First-principles data

Within PBE0, substitutional Co on the Au site (Co_Au) in TlAuS2 (P4/mbm, no. 127) (1-in-8 replacement) is found to have a calculated widest gap near the Fermi level of 1.236 eV, a calculated gap between filled and empty levels of 1.236 eV, a net spin moment of the cell of 1.998 μB and a largest spin moment on one atom of 1.964 μB.
In experiments on undoped Ag2HgSnS4 (wurtzite-stannite, Pmn21), the band gap is 1.32 eV. Se substituting for S (site 2 of 3) in Ag2HgSnS4 (Pmn21) (1 in 16) was studied in GW (G0W0 from HSE06), where its calculated widest gap near the Fermi level equals 0.889 eV and its calculated gap between filled and empty levels equals 0.889 eV.